Computed values

When O vacancy with 2 added H atoms near the amorphous ZrO$_{2}$/amorphous Al$_{2}$O$_{3}$ interface (a-Al$_{2}$O$_{3}$ side of interface 1, d = 0.1 Å) is calculated with TASK (remark: one site in one model; a metastable level in HSE06; the glass itself may hold the carrier; the same calculation in HSE06 missed its lab check), the thermodynamic transition level ε(+2/+1) relative to the valence band maximum of amorphous ZrO$_{2}$ is 3.99 eV.